compound, space group, case, functional, remark, result, measured
intermetallic Ba₂AuIn₃Al₄, P4̄m2, "neutral Nᵢ, 30-atom cell, from the pure elements", GGA-PBEsol, -, formation energy -0.3 eV, -
silver fluoride (AgF), P6₃/mmc, "(101̄0) face, 5.3 Å film", HSE12, doubtful: the cell's symmetry or starting geometry may have kept it from a lower structure, calculated smallest direct gap 1.960 eV, "bulk AgF (Fm-3m): smallest direct gap 4.63 eV (single crystal, direct transition at zone centre)"